Calculated properties

AlN [#186], Al-site Cd at an a+c mixed threading dislocation (TMD), b = (1/3)⟨11-23⟩, u = [0001], gliding on (1-100), lowest-energy core of those found, linear defect density 1/(10.0 Å)
functional: HSE06 on r2SCAN geometries
remark: the same calculation in r2SCAN missed its lab check in Si; may not be converged with the cell's size
segregation energy to the dislocation with EF at VBM + 1.35 eV, sign chosen so that positive means attraction: 2.74 eV
segregation energy to the dislocation with EF at VBM + 4.15 eV, sign chosen so that positive means attraction: 2.21 eV

gas-phase dissociative ionization e⁻ + CoCp(CO)(NCMe) → CoCp(NCMe) + CO⁺ + 2 e⁻, NCMe: acetonitrile
functional: B2GP-PLYP-D3(BJ)//ωB97X-D3(BJ)
remark: not checked against measurements; the double hybrid and the other functionals disagree; a ground state's spin is unsure; spin-contaminated
thermochemical threshold at 0 K: 16.46 eV

CTi [#225], Sc dissolved, chemical potentials bounded by the elemental phases or spontaneous vacancy formation, competing compounds not considered
functional: PBEsol on r2SCAN geometries
remark: the same calculation in r2SCAN missed its lab check; this route is in doubt
Q (V_Ti mechanism, equilibrium, Ti-rich, from the most stable site): 10.74 eV
equilibrium activation energy for diffusion by the Ti vacancy mechanism, relative to its most stable site (C-rich limit): 10.07 eV

gaseous WH2Cl2, name: dichlorodihydridotungsten
functional: G0W0@ωB97X-D3(BJ)//ωB97X-D3(BJ)
remark: not checked against measurements
IE of occupied level 7, numbered from the top with degenerate levels merged: 12.7 eV
IE of occupied level 8, numbered from the top with degenerate levels merged: 12.7 eV
IE of occupied level 9, numbered from the top with degenerate levels merged: 13.0 eV
IE of occupied level 10, numbered from the top with degenerate levels merged: 13.0 eV
IE of occupied level 11, numbered from the top with degenerate levels merged: 13.3 eV
IE of occupied level 12, numbered from the top with degenerate levels merged: 13.8 eV